Computed values

With DFT-PBEsol, we obtain for the (010) surface of Cs4RuO4 (space group C2/m) (6.6 Å film) a surface energy of 0.33 J/m^2.
Calculations on a (110) slab of Au4 Cu2 Sr3 (space group C2/m, no. 12) (8.3 Å thick layer) with DFT-r2SCAN yield an average nearest-neighbor distance ⟨d<sub>NN</sub>⟩ of 2.725 Å, a vertical distance between the film's topmost and bottommost nuclei of 6.631 Å and a minimum interatomic distance of 2.517 Å.
Calculations on C1 Ge1 Si2 (space group C2, no. 5) with DFT-HSE06 yield a calculated energy gap of 0.63 eV.
Calculations on a (001) slab of Ni1 Pt3 Ta1 (space group C2/c, no. 15) (8.9 Å thick layer) with EAM (force field) yield a surface energy of 2.00 J/m^2.
With DFT-r2SCAN, we obtain for Cd4 Mg2 Se1 Te5 (space group Pmm2, no. 25) a cell length a of 4.575 Å, a unit cell dimension b of 4.576 Å and a lattice parameter c of 19.27 Å.
With DFT-r2SCAN, we obtain for a gallium-on-tin substitution (Ga<sub>Sn</sub>) (site 2 of 3) in Ge4 Se2 Sn3 Te5 (space group Cm, no. 8) (1 in every 9 substituted) (remark: doubtful: it includes the strain energy of another functional's geometry) an energy of substitution of 0.03 eV.
Calculations on a (110) slab of Ge4 Mo1 Nb1 (space group C2/m, no. 12) (9.3 Å thick layer) with DFT-PBEsol yield a work function of 4.81 eV.
Calculations on B1 C1 In1 V5 (space group Imm2, no. 44) with MACE-MPA-0 (machine-learned potential) yield a VRH shear modulus G of 54.47 GPa, a Young's modulus (Voigt–Reuss–Hill average) of 147.9 GPa, a max. Γ phonon freq. (computed cell) of 473.5 cm-1, a V<sub>5</sub>InC<sub>2</sub>–V<sub>5</sub>InB<sub>2</sub> mixing energy (Immm endmembers as reference) of -7.872 meV per atom, a Poisson's ratio from the Hill-averaged bulk and shear moduli of 0.358 and a polycrystalline longitudinal sound velocity of 6.115 km s⁻¹.
With DFT-PBEsol, we obtain for Ti5Sb (space group Cmmm) a ΔE<sub>f</sub> of -0.27 eV/atom.
With r2SCAN+D3(BJ)+SOC, we obtain for a (100) slab of Ce1 Cu2 Si2 (space group I4/mmm, no. 139) (4.0 Å thick layer) a calculated energy gap of 0.00 eV. Experimentally, bulk Ce1 Cu2 Si2 (I4/mmm) has a band gap of 0 eV (a metal, no gap).
With DFT-HSE06, we obtain for a (100) slab of Hf1 Ni1 Si3 (space group Cmmm, no. 65) (7.7 Å thick layer) a work function of 4.54 eV.
Calculations on a neutral F vacancy (site 2 of 3) in a sheet of AuCoF6 (32-atom cell) with LDA+U (remark: doubtful) yield an electron affinity χ of 7.61 eV.